Compound; Case; Theory; Remark; Result
interstitial N2 in a-InGaZnO with In:Ga:Zn = 3:1:2; void-adjacent site where it sits as molecular N2 in charge state 0, one N bonded to Zn at 2.48 Å and the other to no metal, E_F at the CBM, relative to N2 gas; DD-PBE0; "a learned potential made the glass; not checked against measurements; without dispersion; one site in one model; includes a lasting rearrangement of the glass"; E^f (q = 0) 2.01 eV
Rh(PF3) adsorbate on Rh(211); -; optB88-vdW//rev-vdW-DF2; "the same calculation in rev-vdW-DF2 missed its lab check; some starts fell apart, so it may be short-lived"; ΔE_form (ref. Rh(s), HF(g), PH3(g), H2(g)) -2.96 eV
Cl on O's site in amorphous InGaZnO4 (cooled at 3 K/ps); at an O site originally bonded to Zn at 1.99 Å, In at 2.03 Å, In at 2.05 Å, Fermi level at the conduction band minimum, against ½Cl2 and ½O2; HSE06 (relaxed in HSE06); "a learned potential made the glass; not checked against measurements; one site in one model; includes a lasting rearrangement of the glass"; E^f (q = -1) 2.67 eV
F-doped amorphous Ga-Zn-O (one F_O, Ga:Zn = 5:1); for E_F at the conduction band minimum and ½F2 and ½O2 reservoirs, at the oxygen site formerly bound to gallium at 1.80 and 1.83 Å and zinc at 2.03 Å; HSE06 (relaxed in HSE06); "a learned potential made the glass; not checked against measurements; one site in one model"; E^f (q = +1) -0.16 eV
Ir(CH3NC(CH3)NCH2)(CO)2 adsorbed on a (110)-oriented IrAl substrate with a mixed Al/Ir terminating layer; -; rev-vdW-DF2; this method missed its lab check; energy of formation from Ir(s), CH4(g), NH3(g), H2O(g) and H2(g) 6.55 eV
adsorbed H atom on O-precovered Mo(110), O precoverage 11.4 × 10¹⁴ cm⁻²; supercell area of 1.75 nm²; RPBE//rev-vdW-DF2; "the same calculation in rev-vdW-DF2 missed its lab check on clean surfaces; the layer has a lower arrangement that the search missed"; formation energy with H2(g) as the reference state -0.25 eV
F-doped amorphous In-Ga-O (one F_O, In:Ga = 1:2); site: O, original coordination: 2 Ga (1.89, 2.10 Å) + 2 In (2.21, 2.24 Å), Fermi level: CBM, reference states: ½F2 and ½O2; HSE06 (relaxed in HSE06); "a learned potential made the glass; not checked against measurements; one site in one model"; E^f (q = +1) -0.94 eV
CCHCHCHCHO adsorbate on Ni(111); -; optB88-vdW//rev-vdW-DF2; the same calculation in rev-vdW-DF2 missed its lab check; ΔE_f (vs. CH4(g), H2O(g), H2(g)) 5.48 eV